## LaCN2F, (110) film, about 13 Å thick (on the ordered crystal's own axes), with H for the outermost F
DFT (PBEsol) results
height between the outermost atoms: 11.73 Å
distance from a replaced site to the nearest atom of the rest of the film: 2.330 Å

## Sc<sub>6</sub>SnSe<sub>5</sub> in C2/m, neutral Sn-on-Se antisite defect (site 1 of 3), 36-atom simulation cell
hybrid DFT (HSE06) results
density of states within about 0.4 eV of the Fermi level: 0.378 states/eV per atom

## PuRh3 in Pm-3m, (111) surface, 9.1 Å film
DFT (LDA) results
density of states within about 0.2 eV of the Fermi level: 4.094 states/eV per atom

## Nb<sub>6</sub>WIr in Amm2
DFT (PBEsol) results
density of states within about 0.4 eV of the Fermi level: 0.685 states/eV per atom